Computed values

| Compound | Space group | Method | Remark | Relative energy E_rel (reference: P21/c ordering) [meV/atom] |
|---|---|---|---|---|
| orthorhombic ordered Sn0.5Ge0.5Se | Pmn21 | rMS-RPBEl | doubtful: it includes the strain energy of another functional's geometry | 3.224 |